Computed values

1. CaTi3(BO3)4 (space group #5): r²SCAN+U net magnetization 0.00 Bohr magnetons per atom
2. ZrNi9In2 (space group #166): DFT-r2SCAN net magnetization 0.21 Bohr magnetons per atom
3. Y8Ag2Ga (space group #12): DFT-r2SCAN net magnetization 0.08 Bohr magnetons per atom
4. ScZr3Fe8 (space group #160): DFT-r2SCAN net magnetization 1.17 Bohr magnetons per atom
5. La3Y3Si4 (space group Amm2): DFT-r2SCAN net magnetization 0.11 Bohr magnetons per atom
6. PuZr2N4 (space group #63): DFT-r2SCAN net magnetization 0.00 Bohr magnetons per atom
7. Fe3Pd4Cu2 (space group #12): DFT-r2SCAN net magnetization 1.20 Bohr magnetons per atom
8. Sr6CrRu2O12 (space group #12): r²SCAN+U net magnetization 0.10 Bohr magnetons per atom
9. MgCrN2 (space group #194): DFT-r2SCAN net magnetization 0.00 Bohr magnetons per atom
10. TiV (space group P4/nmm): DFT-r2SCAN net magnetization 0.00 Bohr magnetons per atom
11. Co2NiGa (space group #63): DFT-r2SCAN net magnetization 0.00 Bohr magnetons per atom
12. MnFe2GeH (space group #123): DFT-r2SCAN net magnetization 1.57 Bohr magnetons per atom
13. HgNb2Te4 (space group P3m1): r²SCAN+rVV10 net magnetization 0.00 Bohr magnetons per atom
14. Tl2MoCl2F4 (space group C2/m): r²SCAN+U net magnetization 0.00 Bohr magnetons per atom
15. CaV2(PO4)2 (space group #15): r²SCAN+U net magnetization 0.00 Bohr magnetons per atom
16. NbMnGe (space group P4/nmm): DFT-r2SCAN net magnetization 0.79 Bohr magnetons per atom
17. RbLiWBr6 (space group C2/c): r²SCAN+U+rVV10 net magnetization 0.00 Bohr magnetons per atom
18. Pu2Si2O7 (space group C2/m): r²SCAN+U net magnetization 0.00 Bohr magnetons per atom
19. ZnV2S4 (space group #46): DFT-r2SCAN net magnetization 0.57 Bohr magnetons per atom
20. Sr2CaCu2O4Cl2 (space group #139): DFT-r2SCAN net magnetization 0.00 Bohr magnetons per atom
21. Fe2V3P6O24Te (space group #1): r²SCAN+U net magnetization 0.00 Bohr magnetons per atom
22. CsLiPuTe3 (space group #63): r²SCAN+rVV10 net magnetization 0.00 Bohr magnetons per atom
23. Pb2MnCl6 (space group #136): r²SCAN+U+rVV10 net magnetization 0.00 Bohr magnetons per atom
24. MnRhP2 (space group #26): DFT-r2SCAN net magnetization 0.00 Bohr magnetons per atom
25. RuRh4Pt4 (space group I4/mmm): DFT-r2SCAN net magnetization 0.24 Bohr magnetons per atom
26. CuZrTiS4 (space group #74): DFT-r2SCAN net magnetization 0.10 Bohr magnetons per atom
27. La5Sc (space group #65): DFT-r2SCAN net magnetization 0.17 Bohr magnetons per atom
28. V3Rh2Ir (space group Ima2): DFT-r2SCAN net magnetization 0.14 Bohr magnetons per atom
29. Ca3BiMn4O12 (space group Pm): r²SCAN+U net magnetization 0.65 Bohr magnetons per atom
30. Pu(BF4)3 (space group #176): DFT-r2SCAN net magnetization 0.31 Bohr magnetons per atom
31. VRh2Pt (space group #123): DFT-r2SCAN net magnetization 0.00 Bohr magnetons per atom
32. Sc6RuAl3 (space group P21/m): DFT-r2SCAN net magnetization 0.00 Bohr magnetons per atom